AM05 gives HfNbW2Si4 (No. 25) (remark: doubtful: it includes the strain energy of another functional's geometry) a heat of formation of -0.30 eV per atom.
DFT-r2SCAN gives Cu2ZnSnSe4 (I-42m) a heat of formation of -0.47 eV per atom. Measurements on Cu2ZnSnSe4 (I-4) find a formation enthalpy of -391.91 kJ/mol, or -0.50773 eV/atom (298 K, calorimetry from elements).
PET-OMAD-S (machine-learned potential) gives Cd8SSe4Te3 (P3m1) a heat of formation of -0.48 eV per atom.
WC gives InB5N2Sb4 (No. 156) (remark: doubtful: it includes the strain energy of another functional's geometry) a heat of formation of 0.39 eV per atom.
MACE-MPA-0 (machine-learned potential) gives PtNiSi (No. 119) a heat of formation of -0.61 eV per atom.
MACE-MPA-0+D3(BJ) (machine-learned potential) predicts that BaCaSn2O6 (I-42m) has a heat of formation of -2.45 eV per atom.
SevenNet-l3i5 (machine-learned potential) predicts that Cs3CuS (No. 194) (remark: doubtful: it relaxed to a cell whose proportions differ from the given one's by over 8%) has a heat of formation of -0.23 eV per atom.
PET-OMAD-S (machine-learned potential) predicts that ordered In0.2Ga0.8N (No. 160) has a heat of formation of -0.44 eV per atom.
rev-vdW-DF2 predicts that InBNP (No. 156) has a heat of formation of 0.21 eV per atom.
PET-OMat-S (machine-learned potential) gives Cd2PCl (No. 166) a heat of formation of -0.40 eV per atom.
DFT-PBE gives ordered In0.25Ga0.75P (No. 38) a heat of formation of -0.36 eV per atom.
rSCAN gives NbSi5C3Ge3 (No. 156) (remark: doubtful: it includes the strain energy of another functional's geometry) a heat of formation of 0.20 eV per atom.
AM05 predicts that SnGe2O6 (No. 21) has a heat of formation of -1.34 eV per atom.
DFT-PBEsol predicts that Mn2Ni2N (Cmmm) (remark: doubtful: it includes the strain energy of another functional's geometry) has a heat of formation of -0.13 eV per atom.
DFT-PBEsol predicts that PbSrTi2O6 (No. 99) has a heat of formation of -2.81 eV per atom.
DFT (LDA) gives MgBi2SnO6 (No. 146) a heat of formation of -2.01 eV per atom.